BaCuSnAs2 (space group C2/m); r2SCAN+rVV10; average Bader volume of Ba: 27.1 Å3; average Bader volume of Cu: 14.6 Å3; average Bader volume of Sn: 26.8 Å3; average Bader volume of As: 28.2 Å3
NdPt2Si2 (space group P4/nmm, #129); r2SCAN; Nd-5d N(EF) per eV per Nd atom: 0.70; Pt-5d N(EF) per eV per Pt atom: 0.32; Si-3p N(EF) per eV per Si atom: 0.34